DFT-PBEsol gives a neutral Cl vacancy in Eu2H3Cl (P-3m1) (24-atom cell) a mean outward displacement of first-shell atoms from the defect site of -0.010 angstrom and a largest displacement of a host atom of 0.035 angstrom.

DFT-PBEsol gives a neutral carbon-site vacancy (next to 3 Si and 1 Sn) in ordered Sn0.5Si1.5GeC (P3m1) (32-atom host supercell) a mean outward displacement of first-shell atoms from the defect site of -0.061 angstrom and a largest displacement of a host atom of 0.629 angstrom.

DFT-r2SCAN gives a neutral titanium-on-aluminum antisite defect in Ti2TaRu4Al (R3m) (32-atom host supercell) (remark: doubtful: the result may have an error that comes from the set-up or the analysis) a mean outward displacement of first-shell atoms from the defect site of 0.006 angstrom.

DFT-r2SCAN gives a neutral phosphorus-site vacancy (site 2 of 3) in In5AlP3Sb3 (Cm) (36-atom host supercell) a mean outward displacement of first-shell atoms from the defect site of -0.139 angstrom and a largest displacement of a host atom of 0.782 angstrom.

DFT-r2SCAN predicts that a neutral manganese-on-nickel antisite defect in Na2MnNiO4 (P2/m) (32-atom host supercell) has a mean outward displacement of first-shell atoms from the defect site of -0.102 angstrom and a largest displacement of a host atom of 0.122 angstrom.

r²SCAN+D3(BJ) gives a neutral sulfur-site vacancy (site 6 of 8) in W2TiMoS8 (P3m1) (48-atom host supercell) a mean outward displacement of first-shell atoms from the defect site of -0.039 angstrom and a largest displacement of a host atom of 0.044 angstrom.

DFT-r2SCAN predicts that a neutral arsenic-on-gallium antisite defect (site 2 of 3) in In3Ga3P5As (Pm) (24-atom host supercell) has a mean outward displacement of first-shell atoms from the defect site of 0.104 angstrom and a largest displacement of a host atom of 0.205 angstrom.

DFT-r2SCAN predicts that a neutral silver-site vacancy in AgSn4 (C2/m) (30-atom host supercell) has a mean outward displacement of first-shell atoms from the defect site of -0.205 angstrom and a largest displacement of a host atom of 0.480 angstrom.

DFT-r2SCAN predicts that a neutral Ge vacancy (site 2 of 2) in BaIr4Ge6 (I-42m) (33-atom cell) has a mean outward displacement of first-shell atoms from the defect site of -0.016 angstrom and a largest displacement of a host atom of 2.695 angstrom.

DFT-PBEsol predicts that a neutral copper-site vacancy in La3Cu (Imm2) (36-atom host supercell) has a mean outward displacement of first-shell atoms from the defect site of -0.071 angstrom and a largest displacement of a host atom of 0.131 angstrom.

DFT-PBEsol gives a neutral Zn vacancy (site 5 of 6) in CdZn3S2Te2 (Cm) (32-atom cell) a mean outward displacement of first-shell atoms from the defect site of -0.195 angstrom and a largest displacement of a host atom of 0.462 angstrom.

DFT-r2SCAN gives a neutral calcium-site vacancy in isokite (CaMgPO4F) (32-atom host supercell) a mean outward displacement of first-shell atoms from the defect site of 0.114 angstrom and a largest displacement of a host atom of 0.266 angstrom.